{"formula": "orthorhombic VPd4Au", "sg": "Pmmm", "xc": "r²SCAN", "average V Bader charge [e]": 1.19, "average Pd Bader charge [e]": -0.26, "average Au Bader charge [e]": -0.15}
{"formula": "orthorhombic ZrAl3", "sg": "Pmmn", "xc": "r²SCAN", "mean ε2 over 800–2500 nm (interband only, no Drude term)": 31}
{"formula": "Mn2Te3", "sg": "C2/m", "xc": "r2SCAN+rVV10", "N(EF) with SOC [per eV per atom]": 0.31}
{"formula": "hexagonal LaHoH2I4", "sg": "P-6m2", "xc": "r2SCAN+rVV10", "heat of formation [eV/atom]": -1.4}
{"formula": "tetragonal V2WMn3", "sg": "P4/mmm", "xc": "r²SCAN", "real relative permittivity (n² − k²) at 633 nm": 5.0, "ε″(633 nm)": 18}
{"formula": "monoclinic AgICl2", "sg": "C2/m", "xc": "r2SCAN+rVV10", "average Ag Bader charge [e]": 0.65, "average I Bader charge [e]": 0.34, "average Cl Bader charge [e]": -0.50}
{"formula": "trigonal Mg2CdO3", "sg": "P-3m1", "xc": "GW (G₀W₀@r2SCAN)", "theoretical band gap Eg [eV]": 4.3}
{"formula": "hexagonal Mg2NiGa", "sg": "P63/mmc", "xc": "r²SCAN", "average Mg Bader charge [e]": 1.48, "average Ni Bader charge [e]": -2.18, "average Ga Bader charge [e]": -0.77}
{"formula": "orthorhombic Ga2SnGeS6", "sg": "Fdd2", "xc": "r2SCAN+rVV10", "Ge 4s orbital occupancy per atom": 1.2, "band center ε_4s − E_VBM of occupied Ge states [eV]": -10.32, "Ge 4p orbital occupancy per atom": 2.1, "S 3p orbital occupancy per atom": 4.5, "band center ε_3p − E_VBM of occupied S states [eV]": -2.59}
{"formula": "monoclinic Na3TbEr2Te6", "sg": "C2/m", "xc": "r2SCAN+rVV10", "energy separation ΔE to the next valence band [eV]": 0.00}
{"formula": "tetragonal YCo2Al2", "sg": "I4/mmm", "xc": "r²SCAN", "Y-4d N(EF) per eV per Y atom": 0.17, "Co-3d N(EF) per eV per Co atom": 0.21, "Al-3p N(EF) per eV per Al atom": 0.11}
{"formula": "trigonal Ca2LuSe3", "sg": "P-3m1", "xc": "r²SCAN", "Fermi-level density of states [per eV per atom]": 0.22}
{"formula": "rhombohedral BiCu3Se3", "sg": "R-3", "xc": "r²SCAN", "theoretical Eg (direct) [eV]": 0.89, "theoretical Eg^SOC [eV]": 0.34}
{"formula": "triclinic C15H9BrN2O", "sg": "P-1", "xc": "r2SCAN+rVV10", "electron effective mass m* [m0]": 6.40}
{"formula": "triclinic NdVO3", "sg": "P-1", "xc": "r2SCAN+U", "AFM transition temperature TN with 4f local moments omitted [K]": 87, "mean-field ordering temperature excluding 4f moments [K]": 130, "Weiss temperature neglecting the 4f magnetic moments [K]": -22, "magnon bandwidth W [meV]": 57, "maximum magnon velocity v_max [km s⁻¹]": 11, "spin-wave velocity along the slowest direction [km s⁻¹]": 5.3}
{"formula": "rhombohedral Sc4Ir3Zn", "sg": "R-3m", "case": "193Ir Mössbauer effect", "xc": "r²SCAN", "⟨δ⟩ relative to Ir metal [mm/s]": 1.57}